## Ba₇B₁₆O₃₁ [P1]
r²SCAN results
atomic volume: 13.9 A^3/atom

## spinel CdIn2Se4 [Fd-3m]
r²SCAN results
ρ: 5.84 g/cc
formation energy ΔEcp relative to the most competing phases: 19 meV per atom
cohesive energy per atom: 3.00 eV/atom
expt.: CdIn2Se4 (P-42m): density = 5.54 g/cm³ (direct experimental density, not x-ray)

## iron cobalt aluminum silicide FeCoAlSi [F4̄3m]
r2SCAN, from the optical spectrum results
Drude plasma energy ħω_p: 3.38 eV

## Os-Ga compound OsGa₂ [I4/mmm]
r²SCAN results
atomic volume: 14.1 A^3/atom

## cesium rubidium aluminum fluoride CsRb₂AlF₆ [P2₁/m]
r²SCAN results
ρ: 4.13 g/cc
formation energy ΔEcp relative to the most competing phases: 6 meV per atom
cohesive energy per atom: 4.53 eV/atom

## Rb₂TeS₄ [C2/m]
r2SCAN+rVV10 results
lowest zone-center optical phonon frequency: 43 cm⁻¹
highest zone-centre vibrational frequency including the LO shift: 480 cm⁻¹

## lithium copper indium oxide Li₃Cu₂In₅O₁₀ [R3̄m]
r2SCAN with independent particles and HSE06's gap, where absorption reaches 1 per μm results
remark: by direct transitions alone, 2.71 eV above the indirect gap
E(α = 1 μm⁻¹): 4.54 eV

## rubidium palladium telluride Rb₂PdTe₂ [Immm]
r²SCAN results
ion-clamped dielectric constant: 6.52

## Zn₂Se₃O₇ [P1]
HSE06 results
calculated direct band gap: 3.37 eV

## nickel mercury tin sulfide Ni₃HgSnS₂ [R3̄m]
r²SCAN results
current spin polarisation (positive for majority spin): 0.0 %

## lutetium beryllium fluoride LuBeF₅ [C2/c]
r²SCAN results
formation energy from the elements: -3.96 eV/atom

## LiIrS2 [Fd-3m]
r²SCAN results
calculated Eg: 1.54 eV

## Zn₄NaAsTe₃ [P6₃mc]
r²SCAN results
remark: without LO-TO splitting
top zone-centre optical mode: 262 cm⁻¹

## Tb-Ni-Al compound TbNiAl [P6̄2m]
r²SCAN results
remark: 4f levels left out
calculated Eg: 0.00 eV

## ScP₂O₆F [I4̄2d]
PBEsol, of the electrons alone, at long wavelengths results
refraction index: 1.651
optical birefringence: 0.047

## barium zinc germanide Ba₂ZnGe₃ [Imm2]
r2SCAN+rVV10 results
ρ: 5.70 g/cc
formation energy ΔEcp relative to the most competing phases: 19 meV per atom
cohesive energy per atom: 3.67 eV/atom
electronic DOS g(EF): 0.33 per eV per atom

## CuInGeSe4 [I-4]
r2SCAN+rVV10 results
electron effective mass for density of states calculations: 0.13 m0
minimum directional electron effective mass: 0.14 m0
m*e along the heaviest axis: 0.15 m0
energy separation to the next conduction band at the CBM: 1.15 eV
hole DOS mass: 1.45 m0
effective hole mass mh* along the direction of smallest mass: 0.82 m0

## lanthanum zirconium bismuth antimonide La₃ZrBi₂Sb₃ [P6₃/mcm], wavelength: 633, thickness: 10
r2SCAN+rVV10, for the best-conducting or the mean polarisation results
remark: above a zero of ε1 at 1.39 eV that is too damped to count
Epl of the lowest plasmon mode (best-conducting or average polarization): 14.71 eV

## LaMgZn2 [Fm-3m]
r²SCAN results
atomic volume: 22.0 A^3/atom

## ScAl₃B₄O₁₂ [R32]
r²SCAN results
optical dielectric constant calculated with r2SCAN: 3.22

## lanthanum nitride LaN₂ [C2/c]
r²SCAN results
formation energy from the elements: -1.05 eV/atom

## cesium gold phosphide CsAuP [Cmce]
r2SCAN+rVV10 results
lowest zone-center optical phonon frequency: 37 cm⁻¹
highest zone-centre vibrational frequency including the LO shift: 421 cm⁻¹

## potassium lithium indium oxide K₂Li₃InO₄ [P2₁/c]
HSE06 results
calculated direct band gap: 4.16 eV

## LuHfPb [P4/nmm]
r²SCAN results
formation energy from the elements: -0.40 eV/atom

## radium lead fluoride RaPb₂F₆ [Immm]
r2SCAN+rVV10 results
static k value: 27.8

## LaThN2I [I4mm]
r2SCAN+rVV10 results
calculated Eg: 2.15 eV

## Ba3Ag2 [Cmmm]
r²SCAN results
ρ: 4.97 g/cc
formation energy ΔEcp relative to the most competing phases: 8 meV per atom
cohesive energy per atom: 2.58 eV/atom
electronic DOS g(EF): 0.87 per eV per atom

## LiAlGe2As4 [I-4]
HSE06 results
calculated Eg: 1.32 eV

## Zn2P2Se6 [C2/m]
r2SCAN+rVV10 results
atomic volume: 23.0 A^3/atom

## TlBa2NbO6 [Fm-3m]
r2SCAN, averaged at 300 K results
⟨mh*⟩: 0.77 m0

## lutetium selenide LuSe₃ [P4/nmm]
r2SCAN+rVV10 results
ρ: 7.49 g/cc
formation energy ΔEcp relative to the most competing phases: 42 meV per atom
cohesive energy per atom: 4.44 eV/atom
electronic DOS g(EF): 0.15 per eV per atom

## strontium thallium nitride Sr₃TlN [Pm3̄m]
r²SCAN results
formation energy from the elements: -0.60 eV/atom